First-principles data

At the revPBE level, Pt₂Ti₂S₇Se (Cm) (on the lattice of Sn2Pt2S7Se) shows a computed Eg of 0.59 eV.
According to DFT (r2SCAN), Ce2NAs (P3m1) (on the lattice of Y2NAs) has a computed Eg of 0.00 eV.
At the DFT (PBE) level, TaAlSr₂O₆ (C2/m) (+3% uniaxial strain along [010], other dimensions held) shows a computed Eg of 3.60 eV.
At the hybrid DFT (HSE06) level, antifluorite Li₂Se (+0.5% biaxial strain in the (110) plane) shows a computed Eg of 4.25 eV.